{"formula": "Pt2NiAl3", "sg": "R3m", "xc": "DFT (r2SCAN)", "density of states within about 0.4 eV of the Fermi level [states/eV per atom]": 0.475}
{"formula": "WMo2CrN4", "sg": "P3m1", "case": "Ti substituting for Cr (site 2 of 2), 25% Ti", "xc": "hybrid DFT (HSE06)", "density of states within about 0.4 eV of the Fermi level [states/eV per atom]": 0.322}
{"formula": "TiSn2PtSe8", "sg": "P3m1", "case": "point defect O_i^{0}, 36-atom supercell, elemental reference states", "xc": "rVV10", "formation energy [eV]": -0.7}
{"formula": "Ba2SiS4", "sg": "Ama2", "xc": "DFT-PBEsol", "hole mass (harmonic mean over directions) [m_e]": 1.253}
{"formula": "Y4Ag2InGa", "sg": "R-3m", "xc": "hybrid DFT (HSE06)", "calculated band gap [eV]": 0.0}
{"formula": "TaV3Te8", "sg": "P-6m2", "case": "point defect Sb_Te (site 4 of 4), 1 of 24 replaced", "xc": "rVV10", "substitution energy [eV]": 0.8}
{"formula": "Sc6TaO12", "sg": "R-3", "case": "(10-11) surface, 11.8 Å film", "xc": "r2SCAN+rVV10", "density of states within about 0.2 eV of the Fermi level [states/eV per atom]": 0.445}
{"formula": "La2ScZn3Ga4", "sg": "C222", "case": "point defect Ag_Zn (4-fold site), 1 of 9 replaced", "xc": "hybrid DFT (HSE06)", "density of states within about 0.4 eV of the Fermi level [states/eV per atom]": 0.334}
{"formula": "V5MoFe4 (110) surface", "sg": "P4/mmm", "case": "t_film = 8.2 Å", "xc": "DFT-PBEsol", "density of states within about 0.2 eV of the Fermi level [states/eV per atom]": 0.972, "largest spin moment on one atom [μB]": 0.000}
{"formula": "Pb5Sn2S7", "sg": "P-1", "xc": "rev-vdW-DF2", "remark": "doubtful: it includes the strain energy of another functional's geometry", "formation energy [eV per atom]": -0.6}
{"formula": "ordered In0.5Ga0.5P", "sg": "Cmmm", "xc": "DFT-PBEsol", "formation energy [eV per atom]": -0.2}
{"formula": "Li2UTe3 (010) surface", "sg": "C2/m", "case": "t_film = 19.1 Å", "xc": "DFT-PBEsol", "largest spin moment on one atom [μB]": 2.088}